Simulation summary

- AgCdInS3 (space group Cc), (100) surface: r2SCAN+rVV10 (remark: may be polar) specific surface energy 0.59 J m-2